orthorhombic (Pca2_1) Hf₀.₅Zr₀.₅O₂(001) ferroelectric capacitor with N-terminated ZrN(111) electrodes at zero bias, 8 cation planes thick, ordered alloy, rock-salt ZrN strained to fit the film, abrupt single-domain model, polarization counted from cubic fluorite, planes counted from the interface that the polarization points away from / r2SCAN+rVV10 (remark: not checked against measurements; the electrode is strained by up to 6.7%; an electrode reconstructed) / Fermi-level density of states of cation layer 1 0.00032 per eV per cation / Fermi-level density of states of cation layer 2 2.8e-05 per eV per cation / Fermi-level density of states of cation layer 3 2.6e-06 per eV per cation / Fermi-level density of states of cation layer 4 1.1e-06 per eV per cation / Fermi-level density of states of cation layer 5 7.3e-06 per eV per cation / Fermi-level density of states of cation layer 6 7.9e-05 per eV per cation
shorted MIM capacitor with a wurtzite AlN(0001) dielectric and Pt(111) electrodes, 8 cation planes thick, fcc Pt strained to fit the film, single domain, with 1/3 O added for each outermost cation at its top interface, polarized away from the top interface, planes counted from the interface that the polarization points away from / r2SCAN+rVV10 (remark: not checked against measurements; an electrode reconstructed; an interface reacted) / Fermi-level density of states of cation layer 1 0.0029 per eV per cation / Fermi-level density of states of cation layer 2 0.00053 per eV per cation / Fermi-level density of states of cation layer 3 5.9e-05 per eV per cation / Fermi-level density of states of cation layer 4 1.2e-05 per eV per cation / Fermi-level density of states of cation layer 5 3.8e-05 per eV per cation / Fermi-level density of states of cation layer 6 0.00024 per eV per cation
wurtzite-type AlN(0001) layer contacted on both sides by grounded RuAl(110) electrodes, 8 cation planes thick, CsCl-type RuAl strained to fit the film, abrupt single-domain model, polarized from bottom to top, with one N moved from the film's outermost layer into the electrode at the top interface, one per 83 Å², neutral cell, planes counted from the interface that the polarization points away from / r2SCAN+rVV10 (remark: not checked against measurements; the electrode is strained by up to 6.2%; an electrode reconstructed) / Fermi-level density of states of cation layer 1 0.010 per eV per cation / Fermi-level density of states of cation layer 2 0.00085 per eV per cation / Fermi-level density of states of cation layer 3 9e-05 per eV per cation / Fermi-level density of states of cation layer 4 1.5e-05 per eV per cation / Fermi-level density of states of cation layer 5 5e-05 per eV per cation / Fermi-level density of states of cation layer 6 0.00036 per eV per cation
a shorted capacitor of polar (Pca21) ZrO2 (001) between W(110) electrodes, 8 cation planes thick, bcc W strained to fit the film, abrupt single-domain model, polarization counted from cubic fluorite, with 1/2 O removed and 1/2 F added for each outermost cation at its top interface, polarized away from the top interface, planes counted from the interface that the polarization points away from / r2SCAN+rVV10 (remark: not checked against measurements) / Fermi-level density of states of cation layer 1 0.089 per eV per cation / Fermi-level density of states of cation layer 2 0.0037 per eV per cation / Fermi-level density of states of cation layer 3 0.00022 per eV per cation / Fermi-level density of states of cation layer 4 2.1e-05 per eV per cation / Fermi-level density of states of cation layer 5 4.9e-05 per eV per cation / Fermi-level density of states of cation layer 6 0.00057 per eV per cation